## Hf3Zr3GeSi2 (P-62m, no. 189), keeping the Hf3Ti3GeSi2 lattice
r2SCAN meta-GGA results
mean NN distance: 2.669 Å
⟨dNN⟩ (Zr site, 12-fold coordination): 2.926 Å

## MoReS3Se (P3m1, no. 156), 6 GPa
rev-vdW-DF2 results
volume change: -9.564 %

## yttrium niobium selenide Y6NbSe12 (R-3, no. 148)
SOGGA results
N(E) within ~0.4 eV of EF: 0.493 states/eV per atom

## C12H16CdN2O8 (C2/m, no. 12), 3 GPa
rVV10 results
electron effective mass m*: 1.64 mₑ

## MnFe3Ni12 (P4/mmm)
DFT (PBEsol) results
net magnetization: 1.2 μB per atom

## gold sulfide Au4S3 (I41/amd, no. 141)
HSE06 hybrid DFT results
remark: doubtful: it includes the strain energy of another functional's geometry
E_form: 0.0 eV per atom

## Ba2GaO3Br (P4/nmm), on the lattice of Ba2InO3Br
DD-RSH-CAM results
calculated band gap Eg: 3.8 eV

## NbNi5Mo6 (Immm)
r2SCAN+rVV10 results
N(E) within ~0.4 eV of EF: 1.137 states/eV per atom

## NiSi (P4/mmm)
DFT-LDA results
N(E) within ~0.2 eV of EF: 0.425 states/eV per atom
mean magnitude of the group velocity on the Fermi surface: 5.216 10⁵ m/s

## Sn2VS3Te3 (P3m1, no. 156)
mBEEF results
net magnetization: 0.1 μB per atom

## BaLaTi2N5 (P4/mmm), +0.5% uniaxial strain along [001]
r2SCAN meta-GGA results
calculated band gap Eg: 0.0 eV

## β-NaFeO2-type ZnGeN2, under uniaxial strain of +1% in the [001] direction
mBJ results
electron effective mass m*: 0.25 mₑ

## intermetallic CoSn (Pm-3m, no. 221)
HSE06 hybrid DFT results
mean atomic volume: 16 A^3/atom

## intermetallic Ru2RhNi2Ga5 (R-3m, no. 166), under uniaxial strain of -0.5% in the [0001] direction
DFT (PBEsol) results
reflectivity at 589 nm: 47.51 %
index of refraction at 589 nm: 2.823
k (589 nm): 2.627
index of refraction at 193 nm: 2.452
k (193 nm): 2.390

## BaNa2GeSSe3 (Cm)
r2SCAN meta-GGA results
mean atomic volume: 27 A^3/atom

## intermetallic V3W3RhGa (R3, no. 146)
r2SCAN meta-GGA results
mean atomic volume: 14 A^3/atom

## indium aluminum gallium selenide In2AlGaSe6 (R3m, no. 160)
rev-vdW-DF2 results
calculated band gap Eg: 0.4 eV

## Zr3S3Se2Te (P3m1, no. 156), under biaxial strain of -0.8% in the (0001) plane
GFN1-xTB (tight binding) results
N(E) within ~0.2 eV of EF: 0.541 states/eV per atom

## intermetallic MnFe4 (C2/m, no. 12), under biaxial strain of +3.6% in the (001) plane
DFT (PBEsol) results
net magnetization: 1.9 μB per atom

## In3Al3As5Sb (P3m1, no. 156), keeping the In3Al3P5Sb lattice
DFT (PBEsol) results
N(E) within ~0.4 eV of EF: 0.073 states/eV per atom

## calcium cadmium telluride Ca2CdTe3 (Immm, no. 71)
DFT (PBEsol) results
bulk elastic modulus: 44 GPa

## lanthanum nickel platinum oxide La2NiPtO6 (C2/m, no. 12), parallel spins
DFT (PBEsol) results
largest atomic spin magnetic moment: 1.410 μB

## Sr4PdAg3 (R-3m)
DFT-LDA results
N(E) within ~0.2 eV of EF: 0.624 states/eV per atom

## SnGe2SiO8 (Cmmm), +0.8% uniaxial strain along [010]
DFT (PBEsol) results
hole effective mass mh* harmonically averaged over directions: 1.400 mₑ
strain-induced change in total energy: 0.672 meV per atom
axial stress under uniaxial loading (tensile positive): 3.261 GPa